DFT results

* HfS2/WSSe heterobilayer: r2SCAN+rVV10 with HSE06 band edges conduction band discontinuity ΔEc (positive if higher in HfS2) -1.52 eV
* WS2/MoTe2 heterobilayer: r2SCAN+rVV10 with HSE06 band edges conduction band discontinuity ΔEc (positive if higher in WS2) -0.0616 eV
* PdS2/HfSe2 heterobilayer: r2SCAN+rVV10 with HSE06 band edges conduction band discontinuity ΔEc (positive if higher in PdS2) 0.741 eV
* PtSTe/MoxW1−xS2 (x = 0.25) heterobilayer: r2SCAN+rVV10 with HSE06 band edges conduction band discontinuity ΔEc (positive if higher in PtSTe) 0.106 eV
* MoTe2 on WSe2: r2SCAN+rVV10 with HSE06 band edges conduction band discontinuity ΔEc (positive if higher in MoTe2) -0.228 eV